{"compound": "cubic diamond (C)", "system": "magnesium–vacancy pair (VC–MgC), N↑ − N↓ equivalent to 2 μB at q = -2 and 1 μB at q = -3", "method": "HISS", "remark": "an unsure charge correction; such values missed their lab check", "FWHM at 0 K of the luminescence from electron capture by a centre of charge -2 [eV]": 0.27, "full width at half maximum of the emission band at 0 K for hole capture at charge -3 [eV]": 0.13}
{"compound": "amorphous Si28B24N54C8H10 cell representing SiBCN with 8 at.% H", "system": "reaction Si-C + CH3OH → Si-OCH3 + H-C of one molecule with one Si-C bond, at one 1.77 Å bond picked for a low product, with the attacked Si bonded to 2 N and 1 C, and the leaving C to 1 B and 2 Si at angles of 110° and 117° to the bond, in the product", "method": "r²SCAN+rVV10", "remark": "the glass is a bond-switching model; other bonds change too; the molecule splits at another bond first; the attacked bond doesn't fully break", "r(Si_attacked–C_leaving) [Å]": 1.88, "Si–O_mol distance at the attacked Si [Å]": 1.64, "O–H distance (O from the molecule, H the transferred atom) [Å]": 2.72, "interatomic distance between the departing C and the migrating H [Å]": 1.11}
{"compound": "a Si vacancy with added H near the interface of Si2N2O on Si(001)", "system": "3.5 Å into the Si from interface 1", "method": "HSE", "remark": "one site in one model; this method missed its lab check", "energy of the -1/-2 charge transition level above the valence-band maximum of silicon [eV]": 1.11}
{"compound": "amorphous InZnO_x (In/Zn = 1/3)", "system": "O atom (bonded to 4 Zn at 1.92 to 2.12 Å), melt-quench model no. 7, without defects", "method": "LAK on r²SCAN geometries", "remark": "such values missed their lab check; a learned potential made the glass", "electric quadrupole coupling constant C_Q of the O-17 nucleus [MHz]": 1.75}
{"compound": "amorphous Ga2O3", "system": "72 Ga atoms, melt-quench model no. 5, without defects", "method": "LAK on r²SCAN geometries", "remark": "such values missed their lab check; a learned potential made the glass", "average magnitude of the ⁷¹Ga quadrupole coupling constant C_Q over all Ga atoms [MHz]": 16.9, "⟨abs(C_Q)⟩ of ⁷¹Ga over the 39 sites with 4 Ga–O bonds each [MHz]": 18.5, "⟨abs(C_Q)⟩ of ⁷¹Ga over the 28 sites with 5 Ga–O bonds each [MHz]": 15.4, "⟨abs(C_Q)⟩ of ⁷¹Ga over the 5 sites with 6 Ga–O bonds each [MHz]": 12.3}
{"compound": "monoclinic ZrO2(-111) hydroxylated with 2.3 terminal and 2.3 bridging OH plus 2.3 H2O per nm²", "system": "etch step *Zr + *OH + HI(g) → *Zr-I + H2O(g) (HI turning OH into H2O), 1.33 nm² surface cell", "method": "RPBE//r²SCAN+rVV10", "remark": "not checked against measurements", "net energy change from isolated reactants to isolated products [eV]": -0.49, "relative energy of the adsorbed product state (separated reactants = 0) [eV]": -0.89, "desorption energy of the gas-phase product [eV]": 0.40}
{"compound": "NH2/NH-terminated β-Si3N4(0001) (6.0 and 6.0 nm⁻², respectively)", "system": "reaction N-SiHCl2* + N → N-SiCl2* + NH (hydrogen abstraction by a radical; following N-H* + SiHCl3 → N-SiHCl2* + HCl; the grafted Si is bonded to one NH of the surface), 1.50 nm² supercell", "method": "HSE06-D3(BJ)//r²SCAN+rVV10", "computed HOMO–LUMO gap of the thin slab before reaction (including surface states) [eV]": 4.51, "highest occupied orbital energy E_HOMO of the unreacted slab (vacuum level at zero) [eV]": -5.45, "E_LUMO of the slab vs. vacuum (before the step) [eV]": -0.94, "computed band gap of the thin slab at the transition state (surface states included) [eV]": 2.44, "computed thin-slab band gap including surface states after the reaction and removal of any gaseous product [eV]": 2.57, "E_HOMO − E_vac of the slab after the reaction step with any gaseous product removed [eV]": -5.53}
{"compound": "zinc-blende GaP", "space_group": "F-43m", "system": "Ru on Ga's site, charge -1, spin 1, about C3v symmetry, nucleus: Ru with 4 P at 2.27 to 2.32 Å, part of the defect and with the most spin", "method": "r²SCAN on HSE06 geometries", "remark": "not checked against measurements; the ground state is unsure", "¹⁰¹Ru nuclear quadrupole coupling constant e²qQ/h [MHz]": 181}